First-principles data

r2SCAN+rVV10 run on bare Cu(110), surface Cu atom (bonded to H and 7 Cu; 0.1 Å above the adsorbate-free surface's top heavy atom; one of 2 alike) beside the adsorbed product of the step NH3 → NH2* + H* (NH3 dissociates at a bond to H), coverage 0.93 per nm² (remark: the product may have lower forms) finished: bond length Cu-H = 1.64 Å, shortest bond length Cu-Cu = 2.45 Å, longest bond length Cu-Cu = 2.54 Å